With PET-MAD-S 1.6 (machine-learned potential), we obtain for TiMo5IrAg [Pmm2] a shear modulus (Hill average) of 77.36 GPa, a Young's modulus (Hill average) of 204.4 GPa, a Poisson's ratio (Hill average) of 0.321, a longitudinal speed of sound in a polycrystal of 5.159 km/s, a transverse speed of sound in a polycrystal of 2.648 km/s and an elastic Debye temperature of 353.6 K.